First-principles data

| Compound | Symmetry | System | Functional | Remark | Highest phonon wavenumber at q = 0 (without LO–TO splitting) [1/cm] |
|---|---|---|---|---|---|
| Al3B2As5 | Imm2 | +3% biaxial strain in the (100) plane, other dimensions held | PBEsol | without LO-TO splitting | 559 |
| MgZn5S4Te2 | Cm | - | r2SCAN | without LO-TO splitting | 346 |
| Rb2SeI4 | I4/mmm | - | optB88-vdW | without LO-TO splitting | 140 |
| LaBiAl2O6 | Imm2 | +3% uniaxial strain along [100], other dimensions held | PBEsol | without LO-TO splitting | 703 |
| VFeRhPt | Pmmm | +1% uniaxial strain along [001] | PBEsol | doubtful; without LO-TO splitting | 230 |
| Ga4AsPSb2 | I-4 | +1.5% uniaxial strain along [100] | r2SCAN | without LO-TO splitting | 338 |
| Mn3Si | Fm-3m | -1.2% uniaxial strain along [001] | PBEsol | doubtful; without LO-TO splitting | 369 |
| Na2LaO6I | R-3 | -1% biaxial strain in the (11-20) plane | r2SCAN | without LO-TO splitting | 759 |
| CaLa2Zn | P4/mmm | - | r2SCAN | without LO-TO splitting | 136 |
| ZnO | P63mc | - | PBEsol | without LO-TO splitting | 540 |
| CoIrGe2 | Pmn2_1 | +2% uniaxial strain along [010], other dimensions held | PET-MAD-S 1.6 (machine-learned potential) | without LO-TO splitting | 280 |
| SeS | P1 | -1.5% biaxial strain in the (010) plane | r2SCAN+D3(BJ) | doubtful: it relaxed to a cell whose proportions differ from the given one's by over 8%; without LO-TO splitting | 447 |
| defect chalcopyrite CdAl2Se4 | I-4 | - | HSE06 | without LO-TO splitting | 374 |
| MnPd2In | Fm-3m | at 10 GPa | LDA | without LO-TO splitting | 220 |
| AlBiCl6 | P312 | - | SevenNet-0+D3(BJ) (machine-learned potential) | without LO-TO splitting | 349 |
| D022 HfAl3 | I4/mmm | - | HSE06 | without LO-TO splitting | 333 |